Computed values

| Compound | Space group | System | Functional | Remark | ω_max(Γ) [1/cm] |
|---|---|---|---|---|---|
| CaMg2H6 | P4/mmm | +2.4% biaxial strain in (110), no Poisson relaxation | DFT (LDA) | without LO-TO splitting | 1618 |
| Ca3Ga2O6 | I4/mmm | pressurized to 9 GPa | DFT-PBEsol | without LO-TO splitting | 738 |